Calculated properties

At the rVV10 level, S2 Se1 Sn2 Te1 (P1, #1) shows a theoretical E_g of 0.00 eV.
According to HISS, W1 Zr5 (C2/m, #12) has a theoretical E_g of 0.00 eV.